La8Ge5P [No. 82] was studied in DFT-r2SCAN, where its DOS-weighted average of E − E_F over occupied Ge 4p states equals -1.62 eV, its P 3p orbital occupancy per atom equals 3.8 and its DOS-weighted average of E − E_F over occupied P 3p states equals -2.83 eV.